With GGA-PBEsol, we obtain for Ta substituting for Nb (12-fold site) in Nb5As4 (I4/m) (1 in 15) a density of states N(E) averaged over approximately EF ± 0.4 eV of 0.410 states/eV per atom.
Calculations on a Zn atom occupying an In lattice site (site 2 of 4) in In5CuNi6 (P-6m2, hexagonal) (on 1 of 15 sublattice sites) with BEEF-vdW yield a density of states N(E) averaged over approximately EF ± 0.4 eV of 0.607 states/eV per atom.
Calculations on Ge2Bi3SbTe8 (Pm, monoclinic) with optB88-vdW yield an electron effective mass of 0.11 m_0.
Calculations on a neutral I vacancy in Au2Cs3I (P4/mmm, tetragonal) (24-atom simulation cell) with r²SCAN yield a maximum host-atom displacement Δr_max of 0.187 Å.
With SevenNet-0 (machine-learned potential), we obtain for Mo4VSi10 (I4/mmm, tetragonal) an enthalpy of formation of -0.5 eV atom⁻¹.
Calculations on the (001) face of Ga5CoIr6 (Immm, orthorhombic) (film 19.1 angstroms in thickness) with HSE (remark: doubtful: it includes the strain energy of another functional's geometry) yield a specific surface energy of 1.8 J/m^2.
Calculations on tavorite VPO4F with TASK yield a maximum local spin moment of 1.121 μ_B.
Calculations on an Y atom occupying a U lattice site in Cu2UGe2 (I4/mmm, tetragonal) (on 1 of 5 sublattice sites) with r²SCAN (remark: doubtful: it includes the strain energy of another functional's geometry) yield a substitution energy of -1.2 eV.
Calculations on CdPb2Se2Te (Immm, orthorhombic) with GGA-PBEsol yield a density of states N(E) averaged over approximately EF ± 0.2 eV of 0.071 states/eV per atom, a GH of 22.00 GPa, a Young's modulus (Voigt–Reuss–Hill average) of 58.15 GPa, a Poisson's ratio (Hill) of 0.321, a longitudinal wave speed cL in a polycrystal of 3.217 km/s and an aggregate shear-wave velocity VS of 1.650 km/s.
Calculations on In substituting for Zn (site 2 of 2) in BeZn4S5 (I-4m2) (1 in 20) with r²SCAN yield a cell spin magnetic moment of 1 μ_B and a maximum local spin moment of 0.247 μ_B.
Calculations on Li substituting for Pb in PbCdZn2Se4 (I-4) (1 in 4) with r²SCAN yield a unit-cell parameter a of 6.054 Å, a lattice constant c of 11.68 Å, an average distance from the dopant site to its 4 nearest neighbors of 2.582 Å and a volume change per atom of -3.616 %.
With r2SCAN+rVV10, we obtain for the (100) surface of In3Ga2As2Sb3 (I-4m2) (4.4 Å film) an E_vac − E_CBM of 4.2 eV.